Crystal & Space group & System & Method & Theoretical direct gap E_g,dir [eV] \\
\hline
In4GaAs2Sb3(11-20) surface & #160 & 6.7 Å thick film & DFT-r2SCAN & 0.691 \\
dicopper tin trisulfide(010) surface & #9 & 17.1 Å thick film & DFT-HSE06 & 0.886 \\